formula	space group	method	result
Al8 Fe3 Ir4	Pm-3m	r2SCAN	largest spin moment within a sphere 0.87 μB
Al2 Cr1 Ni1	P4/mmm	r2SCAN	largest spin moment within a sphere 2.67 μB
F9 Mn2 Rb3 Sr1	P-3m1	r2SCAN+U	largest spin moment within a sphere 4.24 μB
Mn3C (trimanganese carbide)	P6322	r2SCAN	largest spin moment within a sphere 2.91 μB; best other order less best altermagnet -21 meV per magnetic atom
ordered Na0.5Li0.5GdF4	Cmcm	r2SCAN	largest spin moment within a sphere 6.85 μB; best other order less best altermagnet -0.2 meV per magnetic atom
Mn1 Rh6 Sc1	P4/mmm	r2SCAN	largest spin moment within a sphere 3.76 μB
Mn1 Sc1 Zn4	F-43m	r2SCAN	largest spin moment within a sphere 3.94 μB
FeN	F-43m	r2SCAN	largest spin moment within a sphere 3.17 μB
Fe3 Hf4 Ir1	Pmmm	r2SCAN	largest spin moment within a sphere 1.38 μB
Au4 Ti1 Y1	P4/mmm	r2SCAN	largest spin moment within a sphere 0.62 μB
Ce1 Mg1 Si2	I41/amd	r2SCAN	largest spin moment within a sphere 0.95 μB; best other order less best altermagnet -1.8 meV per magnetic atom
MnFeSn4	I4/mcm	r2SCAN	largest spin moment within a sphere 3.83 μB; best other order less best altermagnet -20 meV per magnetic atom
C1 F5 Fe1 O3 Sr2	P21/c	r2SCAN+U	largest spin moment within a sphere 4.04 μB; best other order less best altermagnet -0.4 meV per magnetic atom
Bi1 K3 Pu2 Te6	C2/m	r2SCAN+rVV10	largest spin moment within a sphere 4.97 μB
Fe1 Mn1 Nb6	I4/mmm	r2SCAN	largest spin moment within a sphere 2.78 μB
Cr1 O12 P3 Sr1 Ti1	R3c	r2SCAN+U	largest spin moment within a sphere 2.40 μB; mean spin splitting in the top 1 eV of filled states 0.004 eV; mean spin splitting in the bottom 1 eV of empty states 0.002 eV; best other order less best altermagnet 0.7 meV per magnetic atom